| compound | space group | case | method | remark | result |
|---|---|---|---|---|---|
| YSc5N6 | C2/m | neutral Sc vacancy (site 1 of 3), 24-atom cell | HSEsol | doubtful: the moment doesn't fit the electron count, so bands are partly filled on this k-mesh | calculated largest eigenvalue gap in the neighborhood of the Fermi level 0.872 eV; calculated gap between the highest occupied and lowest unoccupied levels 0.000 eV; cell spin magnetic moment 2.249 μB; largest atomic spin magnetic moment 0.277 μB |
| ordered InTe0.5Se0.5 | #160 | - | r2SCAN+D3(BJ) | - | electron effective mass m* 0.08 mₑ |
| In3GaAs2Sb2 | #6 | neutral In-site vacancy (site 1 of 3), 32-atom cell, from the pure elements | revPBE | doubtful: it includes the strain energy of another functional's geometry | defect formation enthalpy ΔH_f 0.6 eV |
| ordered Mg0.75Zn0.25O(11-20) slab | #156 | 4.8 Å film | revPBE | doubtful: it includes the strain energy of another functional's geometry | specific surface energy 1.3 J/m2 |
| rock-salt calcium oxide(110) slab | - | 13.7 Å film | r²SCAN | - | valence band maximum below the vacuum level 3.8 eV |
| ScIn2Cu3O6 | C2/m | - | LDA+U | - | alloy formation enthalpy from the R-3m parent compounds ScCuO2 and InCuO2 25.90 meV per atom |
| AlRu | #166 | - | LAK | - | electronic density of states near the Fermi level (within about 0.4 eV) 0.710 states/eV per atom |
| Cs4Si2As3P | Cm | - | PBE+D3(BJ) | doubtful: it includes the strain energy of another functional's geometry | ΔE_f -0.5 eV per atom |
| cubic Ag2O | Pn-3m | (111) surface, 5.4 Å film | PBE+D3(BJ) | - | valence band maximum below the vacuum level 5.4 eV |
| Li2CuP | #194 | Mg on the Li site, 1 in 16 | GGA-PBE | - | electronic density of states near the Fermi level (within about 0.4 eV) 0.085 states/eV per atom |
| TaNbVN3 | #143 | neutral vanadium-on-Ta antisite, 36-atom cell | r²SCAN | - | electronic density of states near the Fermi level (within about 0.4 eV) 0.211 states/eV per atom |
| TaMo | Cmmm | - | PET-OMat-S (machine-learned potential) | - | V/N 17 Å³ per atom |
| ordered Zr0.5Ti0.5N(110) slab | #123 | 4.4 Å film | GGA-PBEsol | - | mean nearest-neighbour (NN) spacing 2.107 Å; slab thickness d between the centres of the outermost atoms 2.244 Å; shortest nearest-neighbor distance 2.054 Å |
| zinc-blende boron antimonide | - | Be on the B site, 1 in 16 | GGA-PBE | - | calculated largest eigenvalue gap in the neighborhood of the Fermi level 0.679 eV; calculated gap between the highest occupied and lowest unoccupied levels 0.000 eV |
| WGeSi | #107 | - | r²SCAN | doubtful: it includes the strain energy of another functional's geometry | ΔE_f -0.1 eV per atom |
| ZrSnS2Se2 | #6 | nanosheet, 1 layer | HSE | - | calculated energy gap 0.0 eV |
| Mg2TiSiO6 | Cm | - | WC | - | ΔE_f -2.9 eV per atom |
| Pb3GeSn2(11-20) slab | #156 | 7.1 Å film | WC | doubtful: the gap is so narrow that the bands may be crossed or inverted | calculated energy gap 0.1 eV |
| NbMoReS6 | #8 | - | r2SCAN+D3(BJ)-ATM | - | bulk modulus B_0 54 GPa |
| TaWS3Se | #156 | neutral Se-site vacancy, 24-atom cell, from the pure elements | r2SCAN+D3(BJ) | - | defect formation enthalpy ΔH_f 3.4 eV |
| Sc2GaN3 | I4/mmm | (001) surface, 6.6 Å film | BLYP | - | calculated energy gap 1.0 eV |
| PZT 50/50 | #99 | F on the O site (next to 1 Zr), 1 in 18 | r2SCAN+rVV10 | doubtful: it includes the strain energy of another functional's geometry | energy of substitution 0.4 eV |
| NiAsSe(001) slab | #198 | 5.9 Å film | GGA-PBE | - | electronic density of states near the Fermi level (within about 0.2 eV) 0.801 states/eV per atom |
| CoBr2Cl | #63 | - | PET-OMat-S (machine-learned potential) | doubtful: it includes the strain energy of another functional's geometry | ΔE_f -0.6 eV per atom |